First-principles data

We ran WC on Ag2SiTe3 (010) (P21/c) (7.3 Å film) and found that its EA is 4.56 eV.
We ran GGA-PBEsol on Ru6Ta5Zr (001) (P2/m) (6.8 Å film) and found that its specific surface energy is 2.48 J/m2.
We ran r²SCAN on RbGeO6I (11-20) (P312) (10.1 Å film) and found that its computed minimum vertical band gap is 1.579 eV.
When a nanosheet of Bi2Se2Te (R3m) (3 layers) is calculated with HISS (remark: doubtful), the valence band maximum below the vacuum level is 4.94 eV.
When O substituting for N (next to 2 Fe) in Ac2FeN3 (Immm) (1 in 18) is calculated with HSE (remark: doubtful), the total magnetic moment per cell is 0.250 μB and the maximum local spin moment is 2.843 μB.
We ran GGA-PBEsol on Bi3Te2Se2 (110) (C2/m) (4.2 Å film) and found that its specific surface energy is 0.31 J/m2.
We ran r2SCAN+SOC on TaW5Au2 (P-4m2) (remark: doubtful: it includes the strain energy of another functional's geometry) and found that its ΔE_f is 0.29 eV/atom.
We ran GGA-PBEsol on Mo4Ti (0001) (R-3m) (13.6 Å film) and found that its specific surface energy is 3.12 J/m2.
When SnCdS2 (11-20) (P63mc) (4.0 Å film) is calculated with r2SCAN+SOC (remark: doubtful: it includes the strain energy of another functional's geometry), the specific surface energy is 0.21 J/m2.
We ran HSE on a neutral As vacancy (site 5 of 6) in Al7InAs8 (Pmm2) (32-atom cell) (remark: doubtful) and found that its computed largest energy gap near the Fermi level is 0.614 eV and its total magnetic moment per cell is 1 μB.
We ran DFT-LDA on Mg2SbAs3 (Cmc21) and found that its strong-absorption onset (α = 10 μm⁻¹) is 1.183 eV, its reflectance R at λ = 589 nm is 32.42 %, its index of refraction at 589 nm is 3.223, its imaginary part of the refractive index at 589 nm is 1.115, its index of refraction at 193 nm is 1.304 and its imaginary part of the refractive index at 193 nm is 2.331.
We ran HSE on Ti5Zr2HfN4 (Pmm2) and found that its electronic DOS in a window of about ±0.4 eV centered on the Fermi energy is 0.360 states/eV per atom.
We ran HSE on a nanosheet of In2S2Se and found that its EA is 5.74 eV.
We ran r²SCAN on Sb at the Si position in GaLiSi2O6 clinopyroxene (C2/c) (1 in 8) and found that its energy of substitution is 7.00 eV.
When Ru3Ca2O8 (110) (C2/m) (9.9 Å film) is calculated with MACE-MPA-0 (machine-learned potential), the specific surface energy is 0.91 J/m2.
When a sheet of CaTlTeI (R3m) (1 layer) is calculated with HISS, the computed minimum vertical band gap is 3.369 eV.